Simulation summary

We ran rev-vdW-DF2 on solid Fe(C11H5F6N3)(hfac)2 (C11H5F6N3 has SMILES FC(F)(F)c1cc(C(F)(F)F)nc(-c2ccccn2)n1) (molecular crystal, space group P21/c, 4 formula units per primitive cell) (remark: this method missed its lab check on differences between like compounds; this functional's sublimation energies depend on the pseudopotentials) and found that its ΔE_sub (static, no vibrations) is 160.8 kJ mol⁻¹, its enthalpy of sublimation at 298 K, estimated as the static sublimation energy minus 2RT is 155.8 kJ mol⁻¹, its rigid-molecule static sublimation energy (in-crystal molecular geometry) is 177.2 kJ mol⁻¹ and its energy change on relaxing an isolated molecule from its crystal geometry is -16.4 kJ mol⁻¹. When the sublimation Hf2(C8H20N2Si)4(s) → Hf2(C8H20N2Si)4(g) (C8H20N2Si has SMILES CC(C)[N-][Si](C)(C)[N-]C(C)C) (molecular crystal, space group P21/c, Z = 4 in the primitive cell, hypothetical structure based on the Zr analogue) is calculated with r²SCAN+rVV10//rev-vdW-DF2 (remark: the same calculation in rev-vdW-DF2 missed its lab check on differences between like compounds), the ΔE_sub (static, no vibrations) is 199.0 kJ mol⁻¹ and the enthalpy of sublimation at 298 K, estimated as the static sublimation energy minus 2RT is 194.0 kJ mol⁻¹. When the sublimation 1/2 Al2(C9H14N2)2(Me)2(s) → AlC10H17N2(g) (C9H14N2 has SMILES CC(C)(C)[N-]Cc1ccc[n-]1) (molecular crystal, space group C2/c, 4 formula units per primitive cell) is calculated with rev-vdW-DF2 (remark: this method missed its lab check on differences between like compounds; this functional's sublimation energies depend on the pseudopotentials), the ΔE_sub (static, no vibrations) is 192.4 kJ mol⁻¹ and the enthalpy of sublimation at 298 K, estimated as the static sublimation energy minus 2RT is 187.4 kJ mol⁻¹. When solid La(hmds)(C5Me5)2 (P-3 phase, molecular solid, 6 formula units in each primitive cell) is calculated with r²SCAN+rVV10//rev-vdW-DF2 (remark: the same calculation in rev-vdW-DF2 missed its lab check on differences between like compounds), the ΔE_sub (static, no vibrations) is 153.1 kJ mol⁻¹ and the enthalpy of sublimation at 298 K, estimated as the static sublimation energy minus 2RT is 148.2 kJ mol⁻¹.